Task: estimate the transition-state theory on HSE06-D3(BJ)//r²SCAN+rVV10 result for the reaction O-H* + HfCpCl3 → O-HfCl3* + CpH (HfCpCl3 = trichloro(cyclopentadienyl)hafnium) at a full inhibitor layer of bis(dimethylamino)dimethylsilane (bound by SiMe2(NMe2)2 + H* → SiC4H12N* + C2H7N; 1.7 per nm²), less one molecule per cell, on amorphous HfO2 with 6.7 OH per nm² (1.19 nm² cell, gas at 10 Pa) (remark: not checked against measurements; a higher saddle may lie on the way; an unconfirmed saddle; one patch of a glass that a learned potential made; other bonds change too; with estimated vibrations).
Answer: Arrhenius activation energy E<sub>a</sub> with the adsorbed state as initial state, T = 250 °C 0.56 eV, log10 of the surface reaction rate constant relative to the adsorbed state, k in s⁻¹, T = 250 °C 7.7 and lg of the reactive collision probability at the surface at 250 °C 0.0